Calculated properties

amorphous In-Ga-Zn oxide (In:Ga:Zn = 4:1:1), O atom (bonded to 4 In at 2.15 to 2.28 Å), defect-free, quenched sample 6
functional: r²SCAN
remark: such values missed their lab check; a learned potential made the glass
electric quadrupole coupling constant C_Q of the O-17 nucleus: -4.37 MHz
quadrupolar asymmetry parameter ηQ: 0.82

fourth transition state in the aqueous cleavage of the Si-Si bond of SiF3-SiH(SiH3)2 (a cluster model of silicon) by OH⁻, 3 further explicit waters, etchant at 1 mol/L, associative path; at this point: H transfer
functional: ωB97M-V/SMD//B3LYP-D4
partial charge on the central Si from IAO population analysis: 2.05 e
net atomic charge of the leaving Si from IAO population analysis: -0.30 e

α-cristobalite SiO₂(101) with a single-silanol surface concentration of 4.9 × 10¹⁴ cm⁻², reaction O-H* + O-Ta(NMe2)4* → (O)2Ta(NMe2)3* + HNMe2 (later ligand exchange; following O-H* + Ta(NMe2)5 → O-Ta(NMe2)4* + HNMe2; the grafted Ta is bonded to one O of the surface), 1.63 nm² supercell
functional: HSE06-D3(BJ)//r2SCAN+rVV10 with a ωB97M-V cluster correction
remark: not checked against measurements
ΔE_rxn (to separated products): -0.40 eV
ΔE_rxn to the adsorbed products, prior to product desorption: -0.92 eV
desorption energy E_des of the gaseous product: 0.52 eV

gas-phase ligand-exchange reaction PtF₆ + AlI₃ → PtF₅I + AlFI₂
functional: PBE0-D3(BJ) on a saddle from the learned potential OrbMol-v2
remark: not checked against measurements; DFT didn't confirm this saddle; strong spin-orbit coupling is left out
E(TS) − E(separated reactants), triplet path: -203.6 kJ/mol

Si₃N₄(101̄0) (β phase, NH₂: 4.5 nm⁻², NH: 4.5 nm⁻²), Cl atom (bonded to Al; accepting an H bond from N; one of 3 alike) of intact adsorbed AlCl3, surface concentration Γ = 0.76 nm⁻²
functional: r2SCAN ΔSCF on r2SCAN+rVV10 geometries
remark: its lab check passed, but had no case like this
Cl 2p3/2 core ionization energy (relative to the vacuum level of the surface with no adsorbate, calibrated using one experimental peak): 202.47 eV

Sn–O bond cleavage in SnF₃-OSn(OH)₃ (a cluster model of SnO₂) by HF in aqueous solution, 3 additional explicit H₂O, etchant at 1 mol L⁻¹, path starting with binding of the new group at the metal center
functional: r2SCAN-D4/SMD//B3LYP-D4
remark: this method missed its lab check; includes the metal's uptake of water; the metal may hold too few waters; forms with a further bridge, which can be much lower, were left out
relative Gibbs energy of the pre-reactive complex (25 °C, separated reactants as zero): -147.9 kJ/mol
relative Gibbs energy of TS1 (Sn-F bond forming and H transfer, 25 °C, separated reactants taken as zero): -109.4 kJ/mol
relative free energy of the pre-cleavage intermediate carrying a new non-aqua ligand on the metal (25 °C, sum of isolated reactants set to zero): -189.5 kJ/mol
ΔG of TS2 vs. separated reactants (Sn–O cleavage, 25 °C): -118.8 kJ/mol
G(product complex) − G(separated reactants) at 25 °C: -159.5 kJ/mol

the gas-phase protolysis GeH4 + PH3 → GeH3PH2 + H2
functional: ωB97M-V//ωB97X-D3(BJ)
ratio of the Eckart tunneling-corrected to the uncorrected rate constant for the highest TS at 100 °C: 22
ratio of the Eckart tunneling-corrected to the uncorrected rate constant for the highest TS at 200 °C: 4.1
ratio of the Eckart tunneling-corrected to the uncorrected rate constant for the highest TS at 300 °C: 2.4
ratio of the Eckart tunneling-corrected to the uncorrected rate constant for the highest TS at 400 °C: 1.8

Ca/Sn co-substituted GaN in the layered hexagonal phase, kept flat, with cation-site fractions of 8.33% and 8.33%, respectively, cell and ions relaxed to zero stress, single Ga₄₀Ca₄Sn₄N₄₈ SQS cell
functional: r²SCAN
remark: not checked against measurements
energy relative to the wurtzite-type (B4) structure: 397.1 meV per formula unit

reaction Rh(CH2CHCHCH2)(Cp)* → Rh(Cp)* + CH2CHCHCH2* on Rh(211) precovered with 7.9 NH per nm², surface cell area 1.78 nm²
functional: harmonic transition-state theory on r2SCAN+rVV10//rev-vdW-DF2
remark: the same calculation in rev-vdW-DF2 missed its lab check on clean surfaces' barriers; the slab's lower magnetic state isn't used; may be too fast, as any rise to the separated fragments isn't counted
log10 of the forward rate coefficient in s⁻¹ at 200 °C: 8.2
log10 of the forward rate coefficient in s⁻¹ at 300 °C: 8.9
log10 of the forward rate coefficient in s⁻¹ at 400 °C: 9.3
log10 of the unblocked reaction probability per gas-surface encounter at 300 °C (no blocking by the layer): 0.0

bare Co(0001), Ga atom (in C2H6Ga; bonded to 2 C, and to 3 Co of the surface) of the adsorbed product of the step GaMe3 → GaMe2* + Me*, coverage 1.19 per nm²
functional: RPBE ΔSCF on r2SCAN+rVV10 geometries
remark: not checked against measurements; the product may have lower forms
work-function-corrected Ga 2p3/2 core-level shift relative to Ga bonded to 3 C in gaseous GaMe3 (adsorbate-free surface Φ added): -2.09 eV

gaseous In(NEtMe)3, name: tris(ethylmethylamido)indium
functional: G0W0@ωB97X-D3(BJ)//ωB97X-D3(BJ)
remark: not checked against measurements
binding energy of occupied level 2 counted down from the HOMO, degenerate levels counted once: 7.8 eV
binding energy of occupied level 3 counted down from the HOMO, degenerate levels counted once: 8.2 eV
binding energy of occupied level 4 counted down from the HOMO, degenerate levels counted once: 10.3 eV
binding energy of occupied level 5 counted down from the HOMO, degenerate levels counted once: 10.6 eV
binding energy of occupied level 6 counted down from the HOMO, degenerate levels counted once: 12.3 eV
binding energy of occupied level 7 counted down from the HOMO, degenerate levels counted once: 12.4 eV

perovskite BaTiO3 with 1 Bi for Ba and 1 K for Ba in 8 formula units, lowest arrangement found, stress-free, space group P4mm, pseudocubic axes a ≤ b ≤ c
functional: DFT-LDA
remark: the same calculation in PBEsol on the r2SCAN+rVV10 structure missed its lab check; functionals give different space groups
ion-clamped dielectric constant in the a direction: 6.47
high-frequency dielectric constant along b: 6.47
high-frequency relative permittivity parallel to the c axis: 5.88

amorphous In-Ga-Zn oxide (In:Ga:Zn = 2:3:1), O atom (bonded to 3 In and 1 Ga; to 2 In and 1 Ga without the defect; 2.63 Å from the defect) at an O vacancy holding one H (charge +1; as H on metal; the missing O was bonded to 1 In, 2 Ga and 1 Zn; nearest metals Ga at 1.8 Å, Zn at 2.2 Å, In at 2.4 Å, Ga at 3.1 Å and Zn at 3.5 Å)
functional: LAK on r2SCAN geometries
remark: such values missed their lab check; a learned potential made the glass; includes a lasting rearrangement of the glass
electric quadrupole coupling constant C_Q of the O-17 nucleus: -4.02 MHz

beta-Ga2O3 (C2/m), Li on Ga's site next to S on O's site, charge -1, spin 1/2, on the Ga site with 4 O at a mean 1.84 Å and the O site with 3 Ga at a mean 1.91 Å, about Cs symmetry, nucleus: Ga with 4 O at 1.79 to 1.88 Å, 3.36 Å from the atom with the most spin, mean of 2 alike
functional: r2SCAN on HSE06 geometries
remark: this charge is never the stable one; the isotropic part lacks core polarization; in a test radical the isotropic part was over 25% off the all-electron value
gallium-69 contact hyperfine constant: -13.4 MHz
dipolar hyperfine coupling T(⁶⁹Ga) (A∥ = A_iso + 2T): 0.39 MHz

interstitial H near the interface of amorphous Al2O3 on monolayer WSe2, 0.4 Å into the monolayer WSe2 from interface 2, bonded to 1 O at charge +1, bonded to 2 Al at charge -1, Fermi level at the VBM of monolayer WSe2, against H2 molecules
functional: r2SCAN+rVV10
remark: one site in one model; not checked against measurements
formation energy, charge state 0: 1.89 eV

(Be, Ti)-codoped AlN in the rocksalt structure (16.7% and 16.7% of cation sites, respectively), cell and ions relaxed to zero stress, single Al₃₂Be₈Ti₈N₄₈ SQS cell
functional: HSE06 on r2SCAN+rVV10 geometries
remark: this method missed its lab check
computed band gap Eg (counting any defect levels): 2.20 eV

amorphous InGaO_x (In/Ga = 1/1), O atom (bonded to 3 Ga; 3.27 Å from the defect) at interstitial H (charge +1; as a hydroxyl; nearest metals Ga at 2.4 Å, Ga at 2.4 Å, In at 2.8 Å, In at 2.9 Å and Ga at 3.0 Å)
functional: r²SCAN
remark: such values missed their lab check; a learned potential made the glass; includes a lasting rearrangement of the glass
electric quadrupole coupling constant C_Q of the O-17 nucleus: 3.93 MHz
quadrupolar asymmetry parameter ηQ: 0.72

decomposition of adsorbed CH₃CH₂CH₂CH₃ to adsorbed CH₃CH₂CH₂CH₂ and adsorbed H on silicon-terminated TiSi(210) (indexed with b < c < a)
functional: rev-vdW-DF2
remark: not checked against measurements
energy of reaction with all species adsorbed separately: 0.40 eV

bare Cu(111), band of the S-C stretch of CH2 bonded to C and S (one mode per cell) at the reacting site after the step EtSH → SEt* + H* (EtSH dissociates at a bond to H), 0.9 nm² cell
functional: r2SCAN+rVV10
remark: not checked against measurements; the product may have lower forms
absolute IR intensity A per cell (E-field perpendicular to the surface): 0.7 km/mol

W adatom on the Si-terminated (101) surface of C11b WSi₂, without reconstruction, thermodynamically most stable termination
functional: RPBE + transition-state theory with r2SCAN vibrations
remark: the same calculation in r2SCAN missed its lab check on pure metals' adatoms; uses lower magnetic states in which it wasn't relaxed; this ideal face wouldn't be stable in equilibrium; may not be converged with the cell's size
log10 of the surface diffusion coefficient for mass transport times layer thickness, δD_s in cm³/s, at 100 °C along [010] for the stoichiometric crystal: -49.6
log10 of the surface diffusion coefficient for mass transport times layer thickness, δD_s in cm³/s, at 300 °C along [010] for the stoichiometric crystal: -35.5
log10 of the surface diffusion coefficient for mass transport times layer thickness, δD_s in cm³/s, at 400 °C along [010] for the stoichiometric crystal: -31.6

rutile TiO2 (P42/mnm), Os on Ti's site, net spin 2 μB at charge +2 and 3 μB at charge +1
functional: HISS
remark: the carrier changes its orbital on the way; depends on the cell's size; the host also self-traps holes; from an extrapolated curve; such barriers missed their lab check, and real ones can be far lower
hole capture barrier Eb (classical, CCD, initial charge state q = +1): 0.07 eV

dissociation of adsorbed Mo(C₆H₆)₂ to adsorbed Mo(C₆H₆) and C₆H₆ on the Mo(110) surface with NH preadsorbed at a coverage of 4.6 nm⁻², surface cell area 1.75 nm²
functional: harmonic transition-state theory on rev-vdW-DF2
remark: this method missed its lab check on clean surfaces' barriers; any barrier to entering the layer is left out; the saddle is mainly another motion than the bond's breaking; may be too fast, as any rise to the separated fragments isn't counted
log10 of the unblocked reaction probability per gas-surface encounter at 300 °C (no blocking by the layer): -0.7

non-crystalline Al₃O₃N, reaction Al-O + H2 → Al-H + H-O of one molecule with one Al-O bond, single 1.9 Å bond picked for low TS energy, attacked Al 5-fold coordinated by O, leaving O 3-fold coordinated by Al with its other bonds at 122° and 145° to this one
functional: r2SCAN+rVV10
remark: this method missed its lab check on reaction energies; a learned potential made the glass; the search is unsure in glasses with a metal; the molecule falls apart with no barrier
E(product) − E(empty glass) − E(free molecule): 1.00 eV

single Cl-for-O substitution in an amorphous oxide with cation composition In:Ga:Zn = 3:2:1
functional: r²SCAN
remark: a learned potential made the glass; not checked against measurements; a lower hop is often missed; one hop doesn't show how mobile it is; the sites that gave a value needn't be typical
σ over sites of the minimum single-hop migration barrier, Cl at q = +1: 1.13 eV

[Ru(C₆H₄O₂)₂(OH)(H₂O)]2− in water, octahedral, doublet, ligand bound by 4 phenolic O; ligand, in any protonation state: catecholate
functional: ωB97M-V/SMD//B3LYP-D4 with no outer waters
lowest Wiberg bond order from Ru to the ligand's phenolic O: 0.41
highest Wiberg bond order from Ru to the ligand's phenolic O: 0.44
Ru–hydroxido Wiberg BO: 0.59
Wiberg index of the ruthenium–water bond: 0.23

gas-phase ligand-exchange reaction Pt(CH₃)Cl(CO)₂ + Al(CH₃)₃ → Pt(CH₃)₂(CO)₂ + Al(CH₃)₂Cl
functional: ωB97X-D3(BJ)
distance between the Pt and Cl atoms of the reacting bond in the first reactant: 2.30 angstrom
Mayer bond index for the Pt-Cl bond that reacts in the first reactant: 0.77
Hirshfeld stockholder charge of the first reactant's platinum atom: 0.30 e
Al–C bond length (reacting bond, second reactant): 1.96 angstrom
Mayer bond order in reactant 2 of the Al–C bond involved in the reaction: 1.05
Hirshfeld charge at the Al center of the second reactant: 0.59 e

amorphous In-Ga oxide (In:Ga = 1:2), O atom (bonded to 2 In and 1 Ga; 3.66 Å from the defect) at an O vacancy with one H 3.6 Å away (charge -1; as H on metal; the missing O was bonded to 1 In and 2 Ga; the metals nearest to the vacant site are In at 1.5 Å, Ga at 1.7 Å, In at 2.5 Å, Ga at 3.0 Å and Ga at 3.3 Å)
functional: r²SCAN
remark: not checked against measurements; a learned potential made the glass; metals trap two of the electrons, and in HSE06 such forms are almost never as stable as charge +1; without the cell's charged background, about 0.2 eV higher per unit of positive charge; with the core hole its sign may differ
O 1s binding energy shift in the initial-state approximation, relative to the O mean in the pristine film: -0.03 eV
initial-state O 1s core-level binding energy shift relative to the same atom in the defect-free structure: -0.07 eV

initially bare monoclinic HfO2(-111), after adsorbing 5.3 HCl per nm², 1.31 nm² cell
functional: rev-vdW-DF2//r2SCAN+rVV10
remark: a rebuilt layer, which a real surface needn't reach
E_vac(modified) − E_vac(unmodified), each relative to the potential deep in the slab: 0.73 eV

SiMe4 adsorbed on hydroxylated bixbyite In2O3(111), with 3.4 bridging OH per nm², coverage 0.56 per nm², intact
functional: r2SCAN+rVV10
surface distortion energy: 0.01 eV
energy cost of distorting the adsorbate from its free geometry to its adsorbed geometry: 0.04 eV
interaction energy of the strained adsorbate and surface in the distortion/interaction analysis: -0.65 eV
non-local dispersion part of the adsorption energy: -0.35 eV

ZnO, Cu_Zn–Mg_Zn pair, charge +1, spin 1, about C1 symmetry, nucleus: Zn with 4 O at 1.95 to 2.04 Å, 3.29 Å from the atom with the most spin
functional: PBEsol on HSE06 geometries
quadrupole coupling constant of ⁶⁷Zn: 9.19 MHz
atomic spin population (Voronoi partitioning): 0.009 electrons

Zn₄SeS₃ (P4̄3m), Br_S, alloy with an ordered atomic arrangement
functional: r2SCAN with HSE06 band edges + a hydrogenic model with r2SCAN's band mass
remark: the host's gap may be too narrow; this method missed its lab check
(+1/0) charge transition level above the VBM: 3.00 eV
(+1/0) charge transition level below the CBM: 0.03 eV

amorphous In-Ga-Zn oxide (In:Ga:Zn = 1:1:4), Zn atom (bonded to 4 O; 3.13 Å from the defect) at an O vacancy holding one H (charge +1; as H on metal; the missing O was bonded to 2 Ga and 2 Zn; nearest metals Ga at 1.8 Å, Ga at 1.9 Å, Zn at 2.5 Å, Zn at 2.7 Å and Zn at 3.3 Å)
functional: r²SCAN
remark: not checked against measurements; a learned potential made the glass; includes a lasting rearrangement of the glass; without the cell's charged background, about 0.2 eV higher per unit of positive charge; with the core hole its sign may differ
Zn 1s binding energy shift in the initial-state approximation, relative to the Zn mean in the pristine film: 0.64 eV
initial-state Zn 1s core-level binding energy shift relative to the same atom in the defect-free structure: 0.22 eV